Computed values

interstitial N near the interface of SiO2 on Si3N4, 5.9 Å into the amorphous Si3N4 from interface 1, bonded to 3 Si at charge +1, bonded to 3 Si at charge -1 by hybrid DFT (HSE06) (remark: one site in one model; the defect moves or rebonds away from this site) -> net spin moment of the cell at charge +1 0.00 Bohr magnetons, minimum bond length at the N atom (N–Si bond), charge state +1 1.681 Å, intrinsic atomic orbital (IAO) partial charge of N in charge state +1 -1.09 e
solid LaCl3 (P63/m), etch reaction LaCl3(s) + 2 CH3OH(g) → LaCl(OCH3)2(g) + 2 HCl(g) by ωB97M-V//r²SCAN+rVV10 (remark: only r2SCAN+rVV10 has a lab check's verdict) -> total reaction energy per atom removed 4.82 eV
gaseous AlH(NEt2), name: (diethylamido)hydridoaluminium by G0W0@ωB97X-D3(BJ)//ωB97X-D3(BJ) (remark: not checked against measurements) -> ionisation energy of occupied level 1, counted from the highest, degenerate levels grouped 7.6 eV, ionisation energy of occupied level 2, counted from the highest, degenerate levels grouped 8.6 eV, ionisation energy of occupied level 3, counted from the highest, degenerate levels grouped 11.1 eV, ionisation energy of occupied level 4, counted from the highest, degenerate levels grouped 11.5 eV, ionisation energy of occupied level 5, counted from the highest, degenerate levels grouped 12.1 eV, ionisation energy of occupied level 6, counted from the highest, degenerate levels grouped 12.6 eV
hydroxylated (-111) face of monoclinic-phase HfO2 with singly coordinated OH at 2.3 nm⁻² and bridging OH at 2.3 nm⁻², band of the bend of OH bonded to two Hf (the higher in wavenumber of 2 such; one mode per cell) at the reacting site before the step O-H* + InMe3 → O-InMe2* + CH4, slab model with a cell area of 1.3 nm² by DFT (PBEsol) (remark: not checked against measurements; rough, from few k-points) -> I_IR per cell (in-plane, x + y) 120 km/mol
thermal ALD of Mo on Mo(321) from Mo(C6H6)2, then HCOOH, doses: 10 Pa for 2 s then 100 Pa for 10 s, with 5 s purges by a mean-field microkinetic model on r²SCAN+rVV10//rev-vdW-DF2 (worse than guessing on published processes) (remark: this model missed its lab check; every site acts as a step edge in the model; the precursor already loosens a ligand as it lands; the model has no sink for the precursor's carbon, so any that stays limits growth; saturation is unsure, as dense layers rebuild the surface; self-limited growth) -> net Mo atom uptake per ALD cycle at 400 °C 2.4 atoms/nm²
ZrSiO4 (#141), interstitial Zn by hybrid DFT (HSE06) (remark: a lower state may be missing; this method missed its lab check on levels) -> 0–0 transition energy for hole capture starting from charge state +1 5.08 eV, relaxation energy for hole capture in charge state +1 1.04 eV, avg. phonon energy (h⁺ capture at q = +1) 83 meV, crossing-point barrier for nonradiative multiphonon hole capture by the center in charge state +1 3.94 eV, PL peak position for radiative hole capture by the +1 charge state 4.04 eV, emission FWHM at room temperature for hole capture in charge state +1 0.72 eV
SiO2(101) (α-cristobalite) with 4.9 F nm⁻², etch step (*O)SiF3 + Cl(g) → *O• + SiClF3(g) (Cl• breaking the last Si-O back bond, from the Si side; once the site has reacted with 2 HF), in-plane supercell area: 1.63 nm2 by rev-vdW-DF2//r²SCAN+rVV10 (remark: not checked against measurements) -> desorption energy of the product molecule 0.33 eV
amorphous In2O3, O atom (bonded to 3 In at 2.14 to 2.15 Å), defect-free, quenched sample 7 by HSE06 on r²SCAN geometries (remark: such values missed their lab check; a learned potential made the glass; the sign means little, as η is near 1) -> ¹⁷O QCC (C_Q) 3.73 MHz